Computed values

Q: What does HSE06 hybrid DFT give for V_O–2F complex near the interface of a-Al2O3 on a-InGaZnO4 (distance from interface 1 into the amorphous InGaZnO4: 0.2 Å) (remark: one site in one model; a lower structure may be missing; includes a wider rearrangement of the stack; not checked against measurements)?
A: The dissociation energy into 2 separate interstitial F atoms 6.3 Å into amorphous InGaZnO4 (positive if bound), Fermi level at the conduction band minimum of amorphous InGaZnO4 is 1.63 eV.